Calculated properties

At the PBEsol level, rhombohedral Li2Ni3SbO8 (R-3m, rhombohedral) (under biaxial strain of +1.5% in the (0001) plane) shows a net moment of 0.21 μB/atom.

According to PBE, MnBi2Se2Te2 (R3m) has a net moment of 0.71 μB/atom.